Computed values

According to r²SCAN, TlRhIO6 in P312 has a closest I–O contact distance of 1.93 Å, a closest Rh–O contact distance of 2.01 Å and a closest Tl–O contact distance of 2.50 Å.
According to r²SCAN, NaCdSbS3 in C2/c has a mean atomic volume of 23.6 Å³ per atom.